Simulation summary

At the G0W0 from r2SCAN level, double perovskite MoMgBa2O6 (gap: G0W0) shows a calculated Eg^dir (G0W0, no excitonic effects) of 3.86 eV.